When the (0001) facet of hexagonal Ni₃In (P6₃/mmc, no. 194) (10.4 Å film) is calculated with PBEsol, the net moment is 0.2 μB/atom.

We ran HISS on trigonal Mo₃MnAl₂C₂ (P3m1, no. 156) and found that its net moment is 0.3 μB/atom.

When the (010) facet of orthorhombic BaVS₃ (barium vanadium trisulfide) (Cmc2₁, no. 36) (11.4 Å film) is calculated with PBEsol, the net moment is 0.1 μB/atom.

We ran HSE06 on the (101̄1) facet of hexagonal iron monogermanide (4.8 Å film) and found that its net moment is 1.1 μB/atom.

When the (001) facet of triclinic Cu₃Nb₂O₈ (P1̄, no. 2) (17.3 Å film) is calculated with PBEsol (remark: not the ground state), the net moment is 0.2 μB/atom.

When Fe2CuAl3 (P4/mmm) is calculated with r2SCAN, the net moment is 0.6 μB/atom.

When the (100) facet of tetragonal MnFeHfSi₂ (I4̄m2, no. 119) (7.4 Å film) is calculated with PBEsol, the net moment is 0.6 μB/atom.

We ran LDA on a (101̄0)-oriented slab of FeB₂ (iron diboride) (about 10 Å thick, with Mn for the outermost Fe) and found that its net moment is 0.0 μB/atom.